Calculated properties

r²SCAN ΔSCF predicts that a defect pair of a lithium atom occupying a magnesium lattice site and a scandium atom occupying a magnesium lattice site (Li_Mg–Sc_Mg) in MgO (Fm-3m, cubic) (charge 0, atom: Li with 6 O at 2.09 to 2.24 Å, part of the defect) (remark: such values missed their lab check, which had only other elements) has a core-level Li 1s binding-energy shift (relative to Li on Mg's site at charge -1) of 0.45 eV, an initial-state part of the Li 1s shift (relative to Li on Mg's site at charge -1) of 0.47 eV and a final-state (screening) part of the Li 1s shift (relative to Li on Mg's site at charge -1) of -0.02 eV. RPBE//rev-vdW-DF2 gives Rh(CH2CHCH2)2 adsorbed on I-precovered Rh(111) with 3.8 I atoms per nm² (A = 1.57 nm²) (remark: the same calculation in rev-vdW-DF2 missed its lab check on clean surfaces; the clean surface was searched harder than the layer; the clean surface's cell may differ in width) a change in adsorption energy from the clean surface (positive if weaker) of 1.07 eV.